| crystal | system | functional | remark | ¹⁷O quadrupole coupling constant (C_Q) [MHz] |
|---|---|---|---|---|
| amorphous InGaZnO4 | O atom (bonded to 3 In and 1 Zn; 2.72 Å from the defect) at an O vacancy holding two H (charge +2; as one H on metal and a hydroxyl; the missing O was bonded to 3 In and 1 Zn; nearest metals In at 2.0 Å, In at 2.3 Å, In at 2.4 Å, Zn at 2.4 Å and Zn at 3.0 Å) | HSE06 on r2SCAN geometries | such values missed their lab check; a learned potential made the glass | 1.55 |